Calculated properties

crystal & symmetry & case & theory & result \\
\hline
WVSi2C4 & P3m1, no. 156 & - & rev-vdW-DF2 & DOS within ~0.2 eV of EF 0.399 states/eV per atom \\
Ti2SSe3 & Pm & -3% uniaxial strain along [100] & r²SCAN+D3(BJ) & DOS within ~0.2 eV of EF 0.194 states/eV per atom; strain energy per atom 2.618 meV atom⁻¹; uniaxial tensile stress (negative in compression) -1.304 GPa \\